5-layer stack of BN in Ab Bc Ca Ab Ca stacking, sites lettered from the bottom, anions in capitals | LDA (remark: not checked against measurements) | lattice constant (fixed at the monolayer value): 2.489 Å | potential step (top vacuum minus bottom vacuum): 295.3 mV | out-of-plane 2D polarization (positive upward): 2.615 pC/m
4L WSe2 (AbA/BcB/CbC/AcA), sites lettered from the bottom, anions in capitals | LDA (remark: not checked against measurements) | lattice constant (fixed at the monolayer value): 3.252 Å | potential step (top vacuum minus bottom vacuum): 0.0 mV | out-of-plane 2D polarization (positive upward): 0.000 pC/m